DFT results

We ran r2SCAN+rVV10 on indium and niobium co-doped ZrO₂, monoclinic P21/c polymorph, 12.5% and 12.5% of cation sites respectively (stress-free, one quasi-random Zr24In4Nb4O64 cell) and found that its average clamped static dielectric constant is 21.1, its lowest principal static dielectric constant at constant strain is 16.7, its middle eigenvalue of the static dielectric tensor at fixed strain is 22.7 and its highest principal static k value at fixed strain is 23.9.
When Y,Gd-codoped m-ZrO₂ (P21/c), 6.25% Y and 6.25% Gd per cation site, compensating V_O on 3.12% of O sites (stress-free, one quasi-random Zr28Y2Gd2O62 cell) is calculated with LDA, the average clamped static dielectric constant is 19.1, the lowest principal static dielectric constant at constant strain is 16.4, the middle eigenvalue of the static dielectric tensor at fixed strain is 19.6 and the highest principal static k value at fixed strain is 21.3.